Calculated properties

GaH2(CH3) + BH3 → GaH3 + BH2CH3 (gas-phase ligand exchange)
functional: collision-limit rate theory on CCSD(T)//ωB97X-D3(BJ)
remark: not checked against measurements; no saddle was found, and the real rate may be far lower; the pair may be trapped as a complex
log10 rate constant (upper bound, cm3 molecule-1 s-1, 100 °C, high-P limit): -9.2
log10 rate constant (upper bound, cm3 molecule-1 s-1, 200 °C, high-P limit): -9.2
log10 rate constant (upper bound, cm3 molecule-1 s-1, 300 °C, high-P limit): -9.1
log10 rate constant (upper bound, cm3 molecule-1 s-1, 400 °C, high-P limit): -9.1

ScBr3 + In(CH3)3 → Sc(CH3)Br2 + In(CH3)2Br (gas-phase ligand exchange)
functional: collision-limit rate theory on ωB97M-V//ωB97X-D3(BJ)
remark: not checked against measurements; no saddle was found, and the real rate may be far lower; the pair may be trapped as a complex
log10 rate constant (upper bound, cm3 molecule-1 s-1, 100 °C, high-P limit): -13.8
log10 rate constant (upper bound, cm3 molecule-1 s-1, 200 °C, high-P limit): -12.7
log10 rate constant (upper bound, cm3 molecule-1 s-1, 300 °C, high-P limit): -11.9
log10 rate constant (upper bound, cm3 molecule-1 s-1, 400 °C, high-P limit): -11.4

gas-phase protolysis of the iridium amidinate Ir(Me-amd)(CO)2 by CH3OH to give Ir(CH3O)(CO)2 + HMe-amd, HMe-amd: N,N'-dimethylacetamidine, Me-amd: N,N'-dimethylacetamidinate
functional: collision-limit rate theory on PW6B95-D3(BJ)//ωB97X-D3(BJ)
remark: the same calculation in ωB97M-V missed its lab check on rates; no saddle was found, and the real rate may be far lower
log10 rate constant (upper bound, cm3 molecule-1 s-1, 100 °C, high-P limit): -25.4
log10 rate constant (upper bound, cm3 molecule-1 s-1, 200 °C, high-P limit): -21.6
log10 rate constant (upper bound, cm3 molecule-1 s-1, 300 °C, high-P limit): -19.1
log10 rate constant (upper bound, cm3 molecule-1 s-1, 400 °C, high-P limit): -17.3

Ir(CH3)F5 + Al(CH3)3 → Ir(CH3)2F4 + Al(CH3)2F (gas-phase ligand exchange)
functional: collision theory for hard spheres 5 Å across
remark: not checked against measurements; no saddle was found, and the real rate may be far lower; one step's saddle wasn't found in DFT; needs a change of spin, so may be far slower; the pair may be trapped as a complex
log10 of an upper bound on the rate constant in cm³ molecule⁻¹ s⁻¹ (100 °C, doublet path, high-pressure limit): -9.5
log10 of an upper bound on the rate constant in cm³ molecule⁻¹ s⁻¹ (200 °C, doublet path, high-pressure limit): -9.5
log10 of an upper bound on the rate constant in cm³ molecule⁻¹ s⁻¹ (300 °C, doublet path, high-pressure limit): -9.4
log10 of an upper bound on the rate constant in cm³ molecule⁻¹ s⁻¹ (400 °C, doublet path, high-pressure limit): -9.4

the gas-phase ligand exchange TiH3Cl + BH3 → TiH4 + BH2Cl
functional: collision-limit rate theory on PW6B95-D3(BJ)//ωB97X-D3(BJ)
remark: not checked against measurements; no saddle was found, and the real rate may be far lower; the pair may be trapped as a complex
log10 rate constant (upper bound, cm3 molecule-1 s-1, 100 °C, high-P limit): -25.5
log10 rate constant (upper bound, cm3 molecule-1 s-1, 200 °C, high-P limit): -22.0
log10 rate constant (upper bound, cm3 molecule-1 s-1, 300 °C, high-P limit): -19.8
log10 rate constant (upper bound, cm3 molecule-1 s-1, 400 °C, high-P limit): -18.2

protonolysis reaction TiH3Cl(g) + H2(g) → TiH4(g) + HCl(g)
functional: collision-limit rate theory on ωB97M-V//ωB97X-D3(BJ)
remark: this method missed its lab check on rates; no saddle was found, and the real rate may be far lower
log10 rate constant (upper bound, cm3 molecule-1 s-1, 100 °C, high-P limit): -36.5
log10 rate constant (upper bound, cm3 molecule-1 s-1, 200 °C, high-P limit): -30.6
log10 rate constant (upper bound, cm3 molecule-1 s-1, 300 °C, high-P limit): -26.8
log10 rate constant (upper bound, cm3 molecule-1 s-1, 400 °C, high-P limit): -24.1

Hf(CH3O)(CH3)3 + Al(CH3)3 → Hf(CH3)4 + Al(CH3O)(CH3)2 (gas-phase ligand exchange)
functional: collision-limit rate theory on PW6B95-D3(BJ)//ωB97X-D3(BJ)
remark: not checked against measurements; no saddle was found, and the real rate may be far lower
log10 rate constant (upper bound, cm3 molecule-1 s-1, 100 °C, high-P limit): -17.4
log10 rate constant (upper bound, cm3 molecule-1 s-1, 200 °C, high-P limit): -15.6
log10 rate constant (upper bound, cm3 molecule-1 s-1, 300 °C, high-P limit): -14.5
log10 rate constant (upper bound, cm3 molecule-1 s-1, 400 °C, high-P limit): -13.7

the gas-phase protolysis InCl2F + HF → InClF2 + HCl
functional: collision-limit rate theory on CCSD(T)//ωB97X-D3(BJ)
remark: the same calculation in ωB97M-V missed its lab check on rates; no saddle was found, and the real rate may be far lower
log10 rate constant (upper bound, cm3 molecule-1 s-1, 100 °C, high-P limit): -17.4
log10 rate constant (upper bound, cm3 molecule-1 s-1, 200 °C, high-P limit): -15.6
log10 rate constant (upper bound, cm3 molecule-1 s-1, 300 °C, high-P limit): -14.4
log10 rate constant (upper bound, cm3 molecule-1 s-1, 400 °C, high-P limit): -13.6

insertion reaction InCl3 + GeH2 → In(GeH2Cl)Cl2 in the gas phase
functional: collision theory for hard spheres 5 Å across
remark: not checked against measurements; no saddle was found, and the real rate may be far lower; may be far slower at low pressure
log10 rate constant (upper bound, cm3 molecule-1 s-1, 100 °C, high-P limit): -9.5
log10 rate constant (upper bound, cm3 molecule-1 s-1, 200 °C, high-P limit): -9.5
log10 rate constant (upper bound, cm3 molecule-1 s-1, 300 °C, high-P limit): -9.4
log10 rate constant (upper bound, cm3 molecule-1 s-1, 400 °C, high-P limit): -9.4

insertion reaction RhCl3 + SiF2 → Rh(SiClF2)Cl2 in the gas phase
functional: collision theory for hard spheres 5 Å across
remark: not checked against measurements; no saddle was found, and the real rate may be far lower; needs a change of spin, so may be far slower; may be far slower at low pressure
log₁₀ k∞ at 100 °C (upper limit, singlet PES, k∞ in cm³ molec⁻¹ s⁻¹): -9.5
log₁₀ k∞ at 200 °C (upper limit, singlet PES, k∞ in cm³ molec⁻¹ s⁻¹): -9.5
log₁₀ k∞ at 300 °C (upper limit, singlet PES, k∞ in cm³ molec⁻¹ s⁻¹): -9.4
log₁₀ k∞ at 400 °C (upper limit, singlet PES, k∞ in cm³ molec⁻¹ s⁻¹): -9.4

HfHF3 + AlH3 → HfH2F2 + AlH2F (gas-phase ligand exchange)
functional: collision-limit rate theory on PW6B95-D3(BJ)//ωB97X-D3(BJ)
remark: not checked against measurements; no saddle was found, and the real rate may be far lower; the pair may be trapped as a complex
log10 rate constant (upper bound, cm3 molecule-1 s-1, 100 °C, high-P limit): -14.7
log10 rate constant (upper bound, cm3 molecule-1 s-1, 200 °C, high-P limit): -13.4
log10 rate constant (upper bound, cm3 molecule-1 s-1, 300 °C, high-P limit): -12.5
log10 rate constant (upper bound, cm3 molecule-1 s-1, 400 °C, high-P limit): -11.9

protonolysis reaction Sn(CH3O)Cl(g) + CH3OH(g) → Sn(CH3O)2(g) + HCl(g)
functional: collision-limit rate theory on PW6B95-D3(BJ)//ωB97X-D3(BJ)
remark: the same calculation in ωB97M-V missed its lab check on rates; no saddle was found, and the real rate may be far lower
log10 rate constant (upper bound, cm3 molecule-1 s-1, 100 °C, high-P limit): -20.3
log10 rate constant (upper bound, cm3 molecule-1 s-1, 200 °C, high-P limit): -18.2
log10 rate constant (upper bound, cm3 molecule-1 s-1, 300 °C, high-P limit): -16.8
log10 rate constant (upper bound, cm3 molecule-1 s-1, 400 °C, high-P limit): -15.8

protonolysis reaction Ta(NH2)3F2(g) + NH3(g) → Ta(NH2)4F(g) + HF(g)
functional: collision-limit rate theory on PBE0-D3(BJ)//ωB97X-D3(BJ)
remark: the same calculation in ωB97M-V missed its lab check on rates; no saddle was found, and the real rate may be far lower
log10 rate constant (upper bound, cm3 molecule-1 s-1, 100 °C, high-P limit): -23.8
log10 rate constant (upper bound, cm3 molecule-1 s-1, 200 °C, high-P limit): -20.7
log10 rate constant (upper bound, cm3 molecule-1 s-1, 300 °C, high-P limit): -18.7
log10 rate constant (upper bound, cm3 molecule-1 s-1, 400 °C, high-P limit): -17.3

Hf(CH3)Cl3 + Al(CH3)3 → Hf(CH3)2Cl2 + Al(CH3)2Cl (gas-phase ligand exchange)
functional: collision-limit rate theory on PW6B95-D3(BJ)//ωB97X-D3(BJ)
remark: not checked against measurements; no saddle was found, and the real rate may be far lower
log10 rate constant (upper bound, cm3 molecule-1 s-1, 100 °C, high-P limit): -12.3
log10 rate constant (upper bound, cm3 molecule-1 s-1, 200 °C, high-P limit): -11.4
log10 rate constant (upper bound, cm3 molecule-1 s-1, 300 °C, high-P limit): -10.9
log10 rate constant (upper bound, cm3 molecule-1 s-1, 400 °C, high-P limit): -10.5

Hf(CH3)I3 + Al(CH3)3 → Hf(CH3)2I2 + Al(CH3)2I (gas-phase ligand exchange)
functional: collision-limit rate theory on PW6B95-D3(BJ)//ωB97X-D3(BJ)
remark: not checked against measurements; no saddle was found, and the real rate may be far lower
log10 rate constant (upper bound, cm3 molecule-1 s-1, 100 °C, high-P limit): -12.0
log10 rate constant (upper bound, cm3 molecule-1 s-1, 200 °C, high-P limit): -11.2
log10 rate constant (upper bound, cm3 molecule-1 s-1, 300 °C, high-P limit): -10.6
log10 rate constant (upper bound, cm3 molecule-1 s-1, 400 °C, high-P limit): -10.3

protonolysis reaction AlF3(g) + CH3CH2OH(g) → Al(CH3CH2O)F2(g) + HF(g)
functional: collision-limit rate theory on ωB97M-V//ωB97X-D3(BJ)
remark: this method missed its lab check on rates; no saddle was found, and the real rate may be far lower; the pair may be trapped as a complex
log10 rate constant (upper bound, cm3 molecule-1 s-1, 100 °C, high-P limit): -15.1
log10 rate constant (upper bound, cm3 molecule-1 s-1, 200 °C, high-P limit): -13.9
log10 rate constant (upper bound, cm3 molecule-1 s-1, 300 °C, high-P limit): -13.1
log10 rate constant (upper bound, cm3 molecule-1 s-1, 400 °C, high-P limit): -12.6